| Formula | Symmetry | System | Functional | Remark | Isotropic component of the ¹⁷⁷Hf hyperfine tensor [MHz] | ¹⁷⁷Hf anisotropic hyperfine parameter b (A∥ = a + 2b) [MHz] |
|---|---|---|---|---|---|---|
| polar orthorhombic HfO2 | Pca21 | In_Hf center, charge 0, spin 1/2, about C1 symmetry, nucleus: Hf with 7 O at 2.09 to 2.24 Å, 3.54 Å from the atom with the most spin | PBEsol on HSE06 geometries | a lower, rearranged state exists; the electron may be partly the host's own; the isotropic part lacks core polarization | -10.6 | -0.26 |